Simulation summary

At the r2SCAN+D3(BJ)-ATM level, monoclinic GeHfO4 in No. 14 shows a hole conductivity effective mass (directional harmonic mean) of 1.910 m₀.
At the r²SCAN level, cubic PRuTa in No. 216 shows a hole conductivity effective mass (directional harmonic mean) of 0.620 m₀.